DFT results

tetragonal HgSe2Zn (#122), P = 4.5 GPa by DFT-HSE06 -> atomic volume 24.3 Å^3/atom